Simulation summary

## one fluorine atom introduced into the amorphous Mo2C structure, without quantum tunnelling, averaged across cells
RPBE + harmonic transition-state theory on rescaled r2SCAN geometries and vibrations results
remark: not checked against measurements; a most stable site has a host atom moved to another place, and a lower one may have been missed; an unconverged hop may be higher; a site's energy may be too low, if the glass itself settled; for H in metallic glasses such barriers are mostly above the measured ones; a learned potential made the glass; may be off by several orders of magnitude
log₁₀ D (D in m²/s) at 25 °C: -42.0
log₁₀ D (D in m²/s) at 100 °C: -35.0
log₁₀ D (D in m²/s) at 400 °C: -22.5

## TiN [Fm-3m], interstitial F diffusion
r2SCAN+rVV10 + harmonic transition-state theory on rescaled r2SCAN geometries and vibrations results
remark: not checked against measurements; most of the impurity would be trapped at vacancies, so a measured diffusivity would be lower
log10 of the diffusion coefficient in m²/s at 100 °C: -21.9
log10 of the diffusion coefficient in m²/s at 400 °C: -14.7
log10 of the diffusion coefficient in m²/s at 800 °C: -11.4
apparent activation energy of the diffusion coefficient at 400 °C: 1.18 eV
log₁₀ of the diffusivity prefactor in m²/s at 400 °C: -5.9

## NiSi [Pnma], interstitial F diffusion, migration through the Si site with F kicking out its occupant, in the [010] direction of maximum diffusivity
r2SCAN+rVV10 + harmonic transition-state theory on rescaled r2SCAN geometries and vibrations results
remark: not checked against measurements; most of the impurity would be trapped at vacancies, so a measured diffusivity would be lower
log10 of the diffusion coefficient in m²/s at 100 °C: -15.5
log10 of the diffusion coefficient in m²/s at 400 °C: -11.5
log10 of the diffusion coefficient in m²/s at 800 °C: -9.7
apparent activation energy of the diffusion coefficient at 400 °C: 0.65 eV
log₁₀ of the diffusivity prefactor in m²/s at 400 °C: -6.6

## AlRh [Pm-3m], interstitial F diffusion
PBEsol + harmonic transition-state theory on rescaled r2SCAN geometries and vibrations results
remark: not checked against measurements; most of the impurity would be trapped at vacancies, so a measured diffusivity would be lower
log10 of the diffusion coefficient in m²/s at 100 °C: -12.3
log10 of the diffusion coefficient in m²/s at 400 °C: -9.7
log10 of the diffusion coefficient in m²/s at 800 °C: -8.5
apparent activation energy of the diffusion coefficient at 400 °C: 0.43 eV
log₁₀ of the diffusivity prefactor in m²/s at 400 °C: -6.5

## Rh [Fm-3m], interstitial P diffusion
r2SCAN+rVV10 + harmonic transition-state theory on rescaled r2SCAN geometries and vibrations results
remark: not checked against measurements; the small cell strains the saddle, raising its energy; most of the impurity would be trapped at vacancies, so a measured diffusivity would be lower
log10 of the diffusion coefficient in m²/s at 100 °C: -35.4
log10 of the diffusion coefficient in m²/s at 400 °C: -22.3
log10 of the diffusion coefficient in m²/s at 800 °C: -16.3
apparent activation energy of the diffusion coefficient at 400 °C: 2.17 eV
log₁₀ of the diffusivity prefactor in m²/s at 400 °C: -6.1

## Co [Fm-3m], interstitial F diffusion, spin-polarized, FM order
RPBE + harmonic transition-state theory results
remark: not checked against measurements; most of the impurity would be trapped at vacancies, so a measured diffusivity would be lower
log10 of the diffusion coefficient in m²/s at 100 °C: -13.7
log10 of the diffusion coefficient in m²/s at 400 °C: -10.6
log10 of the diffusion coefficient in m²/s at 800 °C: -9.1
apparent activation energy of the diffusion coefficient at 400 °C: 0.52 eV
log₁₀ of the diffusivity prefactor in m²/s at 400 °C: -6.7

## one chlorine atom introduced into the amorphous Ti35Si22N43 structure, without quantum tunnelling, averaged across cells
r2SCAN + harmonic transition-state theory results
remark: not checked against measurements; a most stable site has a host atom moved to another place, and a lower one may have been missed; mostly host atoms move at a saddle, so the prefactor is poor; the glass itself settled at a site, which makes this unsure; the chain of hops may not join up in DFT; for H in metallic glasses such barriers are mostly above the measured ones; a learned potential made the glass; may be off by several orders of magnitude
log₁₀ D (D in m²/s) at 25 °C: -71.9
log₁₀ D (D in m²/s) at 100 °C: -58.8
log₁₀ D (D in m²/s) at 400 °C: -35.7

## an extra F atom in amorphous WN, mean over cells, no tunneling
PBEsol + harmonic transition-state theory on rescaled r2SCAN geometries and vibrations results
remark: not checked against measurements; a cell of the glass isn't fully settled; for H in metallic glasses such barriers are mostly above the measured ones; a learned potential made the glass; may be off by several orders of magnitude
log₁₀ D (D in m²/s) at 25 °C: -52.7
log₁₀ D (D in m²/s) at 100 °C: -43.4
log₁₀ D (D in m²/s) at 400 °C: -27.1

## Al3Ni2 [P-3m1], interstitial H diffusion, near-isotropic, value for the fastest direction, excluding tunneling
r2SCAN + harmonic transition-state theory results
remark: not checked against measurements
log10 of the diffusion coefficient in m²/s at 100 °C: -14.4
log10 of the diffusion coefficient in m²/s at 400 °C: -10.6
log10 of the diffusion coefficient in m²/s at 800 °C: -8.9
apparent activation energy of the diffusion coefficient at 400 °C: 0.64 eV
log₁₀ of the diffusivity prefactor in m²/s at 400 °C: -5.9

## Al2Au [Fm-3m], interstitial Cl diffusion
RPBE + harmonic transition-state theory on rescaled r2SCAN geometries and vibrations results
remark: not checked against measurements; the barrier differs much at the rougher settings that chose the path; most of the impurity would be trapped at vacancies, so a measured diffusivity would be lower; reaching this path from the most stable site may cost more
log10 of the diffusion coefficient in m²/s at 100 °C: -9.7
log10 of the diffusion coefficient in m²/s at 400 °C: -8.8
log10 of the diffusion coefficient in m²/s at 800 °C: -8.4
apparent activation energy of the diffusion coefficient at 400 °C: 0.14 eV
log₁₀ of the diffusivity prefactor in m²/s at 400 °C: -7.8

## Ti [P63/mmc], interstitial F diffusion, approximately isotropic, value for the fastest direction
r2SCAN+rVV10 + harmonic transition-state theory on rescaled r2SCAN geometries and vibrations results
remark: not checked against measurements
log10 of the diffusion coefficient in m²/s at 100 °C: -27.4
log10 of the diffusion coefficient in m²/s at 400 °C: -17.8
log10 of the diffusion coefficient in m²/s at 800 °C: -13.2
apparent activation energy of the diffusion coefficient at 400 °C: 1.61 eV
log₁₀ of the diffusivity prefactor in m²/s at 400 °C: -5.7

## an extra O atom in amorphous Ta4N5, mean over cells, no tunneling
RPBE + harmonic transition-state theory on rescaled r2SCAN geometries and vibrations results
remark: not checked against measurements; a most stable site has a host atom moved to another place, and a lower one may have been missed; a lower path may have been missed; for H in metallic glasses such barriers are mostly above the measured ones; a learned potential made the glass; may be off by several orders of magnitude
log₁₀ D (D in m²/s) at 25 °C: -58.3
log₁₀ D (D in m²/s) at 100 °C: -47.9
log₁₀ D (D in m²/s) at 400 °C: -29.6